{"formula": "ordered Cd0.5Zn0.5S (110)", "sg": "I-42d", "case": "thickness t = 7.9 Å", "xc": "DFT-LDA", "IP [eV]": 6.23}